We ran PBEsol on MgS6Zn5 [No. 25] and found that its electron effective mass is 0.18 m_e.

When BiLi2O6Sb [No. 146] ((0001) in-plane biaxial strain of +1.6%, no out-of-plane cell relaxation) is calculated with PBEsol, the electron effective mass is 0.43 m_e.

When ScIn2GaO6 [P-6m2] is calculated with PBEsol, the electron effective mass is 0.23 m_e.

When Sr2HfGeO6 [Fm-3m] is calculated with r²SCAN, the electron effective mass is 0.44 m_e.